| Formula | Space group | Theory | Inverse range of the screening [Å⁻¹] |
|---|---|---|---|
| Hf4Lu2BaS12 | C2/m | a fit to the RPA's screening (on r2SCAN's bands) | 1.26 |
| In2AlAs3 | C2221 | a fit to the RPA's screening (on r2SCAN's bands) | 1.16 |
| Zn2Sn2SbP3 | C2 | a fit to the RPA's screening (on r2SCAN's bands) | 1.20 |
| Ca2Sr2Ba2RbH5S4 | Ccce | a fit to the RPA's screening (on r2SCAN's bands) | 1.21 |
| stillwellite-type BaBPO5 | - | a fit to the RPA's screening (on r2SCAN's bands) | 1.43 |
| GaLiO2 | Pnma | a fit to the RPA's screening (on r2SCAN's bands) | 1.49 |
| Ta3Zn2Tl3O14 | R-3m | a fit to the RPA's screening (on r2SCAN's bands) | 1.37 |
| scheelite-type WBaO4 | I4_1/a | a fit to the RPA's screening (on r2SCAN's bands) | 1.36 |
| SrLuMgGa2S6F | P312 | a fit to the RPA's screening (on r2SCAN's bands) | 1.25 |
| ordered CdTe0.25Se0.25S0.5 | I-42m | a fit to the RPA's screening (on r2SCAN's bands) | 1.18 |
| Cd6OHS5Cl | P2_1/m | a fit to the RPA's screening (on r2SCAN's bands) | 1.24 |
| NbK3TeS3 | Pm | a fit to the RPA's screening (on r2SCAN's bands) | 1.17 |
| N-Nb2O5 | C2/m | a fit to the RPA's screening (on r2SCAN's bands) | 1.29 |
| ZnSc2Se4 | Fd-3m | a fit to the RPA's screening (on r2SCAN's bands) | 1.24 |
| Cs4NbSbS3 | R3m | a fit to the RPA's screening (on r2SCAN's bands) | 1.13 |
| GaLiGe2N4 | I-4 | a fit to the RPA's screening (on r2SCAN's bands) | 1.41 |
| CaBa2H6 | Fm-3m | a fit to the RPA's screening (on r2SCAN's bands) | 1.19 |
| W5Nb8Sn4O39 | P4 | a fit to the RPA's screening (on r2SCAN's bands) | 1.29 |
| SiAsH | P3m1 | a fit to the RPA's screening (on r2SCAN's bands) | 1.12 |
| delafossite AlCuO2 | R-3m | a fit to the RPA's screening (on r2SCAN's bands) | 1.40 |
| Ga2S3 | Imm2 | a fit to the RPA's screening (on r2SCAN's bands) | 1.25 |
| Ca5V4O15 | P321 | a fit to the RPA's screening (on r2SCAN's bands) | 1.42 |
| Ag2KSbS4 | I-42m | a fit to the RPA's screening (on r2SCAN's bands) | 1.23 |
| Sn2MgCa2Li2Te6 | R3m | a fit to the RPA's screening (on r2SCAN's bands) | 1.11 |